Ca2TiPtO6 (space group C2/m), +1% biaxial strain in the (010) plane; DFT-PBE; calculated smallest valence-to-conduction band gap at the same k-point: 1.175 eV
InAl3O6 (space group R3, No. 146); DFT-HSE06; calculated smallest valence-to-conduction band gap at the same k-point: 5.540 eV
Sn3Se4S2, 2D sheet; DFT-r2SCAN; calculated smallest valence-to-conduction band gap at the same k-point: 1.620 eV
Rb6SbPTe8 (space group Amm2, No. 38); DFT-r2SCAN; calculated smallest valence-to-conduction band gap at the same k-point: 0.648 eV
Na3In2Cl5 (space group C2/m), on the lattice of Na3Ag2Cl5; PBE0@PBE; calculated smallest valence-to-conduction band gap at the same k-point: 3.961 eV
GeSi3O8 (space group C2/m, No. 12); DFT-PBEsol; calculated smallest valence-to-conduction band gap at the same k-point: 3.849 eV
WMoTe4 (space group P-3m1, No. 164), +0.8% biaxial strain in the (0001) plane; HSE06@PBE; calculated smallest valence-to-conduction band gap at the same k-point: 1.381 eV
cubic perovskite YAlO3, at 15 GPa; DFT-PBEsol; calculated smallest valence-to-conduction band gap at the same k-point: 3.424 eV
Li2CuTeS3I (space group Cm, No. 8), -1% biaxial strain in the (010) plane; DFT-PBE (remark: doubtful); calculated smallest valence-to-conduction band gap at the same k-point: 1.228 eV
W4SSe7 (space group P3m1, No. 156), +1.6% biaxial strain in the (0001) plane; DFT (LDA); calculated smallest valence-to-conduction band gap at the same k-point: 0.856 eV
WMoO6 (space group Cmm2, No. 35), +3% uniaxial strain along [001]; HSE06@PBE; calculated smallest valence-to-conduction band gap at the same k-point: 2.471 eV
CdZnTe2 (space group Pmn21, No. 31), +2% biaxial strain in the (001) plane; DFT-PBE; calculated smallest valence-to-conduction band gap at the same k-point: 0.683 eV